Simulation summary

GGA-PBEsol predicts that La2Ir3NiAs2P2 in P2 (2 + 2 superlattice) has a volume of 17.3 Å^3/atom.

PET-OMat-S+D3(BJ) (machine-learned potential) predicts that ordered Mg0.25Hg0.25Cd0.5Se in P2221 ((2,2) superlattice) has a bulk modulus K of 49 GPa.

DFT-LDA gives ordered Hf0.5Zr0.5Ni2Si2 in Cmmm ((1,1) superlattice) a density of states within about 0.4 eV of the Fermi energy of 0.584 states/eV per atom.

r2SCAN meta-GGA predicts that C2CrHfN2Ti2 in Cm ((2,2) superlattice) has a density of states within about 0.4 eV of the Fermi energy of 0.211 states/eV per atom, a spin polarisation of the electronic states near the Fermi level of -28.17 % and a max. atomic spin moment m_s of 2.436 μ_B.

r2SCAN meta-GGA gives CuGa2Ni3Ti2 in P3m1 a volume of 13.2 Å^3/atom.

r2SCAN meta-GGA predicts that AlGaNi2Sn in P2/m ((1,1) superlattice) has a volume of 14.9 Å^3/atom.

SevenNet-l3i5 (machine-learned potential) predicts that AgAuGeO2 in C2/c has a volume of 16.1 Å^3/atom.

r²SCAN+D3(BJ) predicts that MoNbS4 in R-3m ((1,1) superlattice) has a volume of 18.8 Å^3/atom.

GGA-PBEsol gives NbTlZn2 in P4/mmm a R at 589 nm of 50.64 %, a n at 589 nm of 3.903, an extinction coefficient κ (λ = 589 nm) of 2.755, a n at 193 nm of 1.023 and an extinction coefficient κ (λ = 193 nm) of 3.128.

PET-OMat-S (machine-learned potential) predicts that CuIr2Zr in P4/mmm has a bulk modulus K of 211 GPa.

PET-OMAD-S (machine-learned potential) predicts that AgAuIn6La2 in P4mm ((1,1) superlattice) has a bulk modulus K of 63 GPa.

PET-OMAD-S (machine-learned potential) predicts that RhLiZnGa in Pm (1 + 1 superlattice) has an E_f of -0.45 eV/atom.

r2SCAN meta-GGA gives fergusonite yttrium orthoniobate in C2/c an E_f of -3.53 eV/atom.

SOGGA gives AgLa2Pd2 in Cmmm a computed energy band gap of 0.00 eV.

AM05 gives Se4VZn2 in I-4 (remark: doubtful: it includes the strain energy of another functional's geometry) an E_f of -0.47 eV/atom.

HLE17 predicts that CaCdO6Si2 in P4/mmm ((1,1) superlattice) has an electron effective mass of 0.69 m_e.

rev-vdW-DF2 predicts that HInS in Pm has a volume of 22.8 Å^3/atom.

r²SCAN+D3(BJ) gives Al2SeSBrCl in Pm (1 + 1 superlattice) (remark: doubtful: two programs disagree under rev-vdW-DF2) an orientationally averaged effective hole mass (harmonic average) of 1.135 m_e.

SG4 gives HfTiN in P2/m a density of states within about 0.4 eV of the Fermi energy of 0.690 states/eV per atom.

BEEF-vdW predicts that CInV2 in P63/mmc has a computed energy band gap of 0.00 eV.

GGA-PBEsol predicts that ordered PdAl0.5Ga0.5 in P4/mmm ((1,1) superlattice) has an elastic Debye temperature θ_D of 289.8 K.

GGA-PBEsol predicts that ordered PbMgSnTe1.5Se1.5 in Pc ((2,2) superlattice) has a volume of 27.9 Å^3/atom.

r2SCAN meta-GGA predicts that CoPdSi2 in P21/m ((1,1) superlattice) has a volume of 13.1 Å^3/atom.

r²SCAN+rVV10 predicts that Mo4IrRhCo2 in P4/mmm (1 + 1 superlattice) has a volume of 13.6 Å^3/atom.

r2SCAN meta-GGA gives FeRuTa4V2 in P4/mmm ((1,1) superlattice) a volume of 15.3 Å^3/atom.

SCAN predicts that ordered Pt2AgIn0.5Ga0.5 in P4/mmm ((1,1) superlattice) has a computed energy band gap of 0.00 eV.

r2SCAN meta-GGA predicts that ordered Ba0.75Sr0.25CaSn in Pm has a Sn–neighbour distance averaged over the 9 closest atoms of 3.529 Å.

mBEEF predicts that IrPbSn in P4/nmm ((1,1) superlattice) has a R at 589 nm of 57.59 %, a n at 589 nm of 2.802, an extinction coefficient κ (λ = 589 nm) of 3.460, a n at 193 nm of 1.370 and an extinction coefficient κ (λ = 193 nm) of 2.403.

GGA-PBEsol predicts that CoFePt2 in Pmm2 has a D_calc of 15.93 g/cm^3, an average nearest-neighbour interatomic distance of 2.594 Å, an a-axis lattice constant of 3.757 Å, a lattice constant b of 3.768 Å, a lattice constant c of 7.438 Å and a Pt–neighbour distance averaged over the 12 closest atoms of 2.667 Å.

HSE03 gives Ba2GaHg3Sr2 in Pmm2 ((1,1) superlattice) a volume of 36.0 Å^3/atom.

GGA-PBEsol gives Sc2TaNbN4 in R3m (1 + 1 superlattice) a density of states within about 0.4 eV of the Fermi energy of 0.100 states/eV per atom.

r2SCAN meta-GGA predicts that IrPtW2 in Pmm2 ((3,3) superlattice) has an E_f of -0.28 eV/atom.